Simulation summary

## zinc telluride (space group No. 160)
optB86b-vdW results
energy relative to wurtzite: -6.04 meV/atom

## cadmium sulfide (space group No. 194)
LDA results
remark: doubtful: it includes the strain energy of another functional's geometry
energy relative to wurtzite: 121.3 meV/atom

## rock-salt cadmium selenide
PET-OMat-S (machine-learned potential) results
energy relative to wurtzite: 142.4 meV/atom

## BeO (space group F-43m)
PBEsol results
energy relative to wurtzite: 7.01 meV/atom

## boron nitride (space group No. 42)
rev-vdW-DF2 results
energy relative to wurtzite: -14.21 meV/atom

## B1 silicon carbide
GFN1-xTB (tight binding) results
energy relative to wurtzite: 801.3 meV/atom

## zinc oxide (space group No. 216)
LDA results
remark: doubtful: it includes the strain energy of another functional's geometry
energy relative to wurtzite: 6.69 meV/atom

## zinc-blende ZnSe (space group No. 216)
PBE results
energy relative to wurtzite: -4.52 meV/atom